compound & symmetry & system & method & result \\
\hline
Cr$_2$Ti$_3$C$_2$N$_3$ & R$\bar{3}$m & V$_{Ti}^{0}$ (next to 3 C and 3 N), 40-atom supercell, referenced to the pure elements & PBEsol & defect formation enthalpy ΔH$_f$ 5.07 eV \\
TaTi$_3$Ge$_2$Si$_6$ & C222 & V$_{Si}^{0}$ (14-fold site), 24 atoms per supercell & r2SCAN+SOC & DOS within ~0.4 eV of E$_F$ 0.416 states/eV per atom \\
Ba8Pd3P & R-3m & - & BEEF-vdW & DOS within ~0.4 eV of E$_F$ 0.802 states/eV per atom \\
Zn$_2$Rh$_5$Ti & I4/mmm & (100) surface plane, film 9.8 angstroms in thickness & BEEF-vdW & WF 4.97 eV \\
RuLiO$_3$ & P2$_1$/m & - & r2SCAN & ΔE$_f$ -1.35 eV per atom \\
Ga$_2$Mg$_6$Sr & P4/mmm & Al$_{Mg}$ (site 1 of 3), 1/24 substitution & PET-MAD-S 1.6 (machine-learned potential) & energy of substitution 0.01 eV \\
Mo$_2$W$_2$NbS$_{10}$ & - & V$_{S}^{0}$ (next to 2 Mo and 1 W) in a sheet, 30-atom supercell, referenced to the pure elements & SevenNet-l3i5 (machine-learned potential) & defect formation enthalpy ΔH$_f$ 2.38 eV \\
Ru$_2$HfGe & Fm$\bar{3}$m & - & SevenNet-0 (machine-learned potential) & average volume per atom 15.3 Å3/atom \\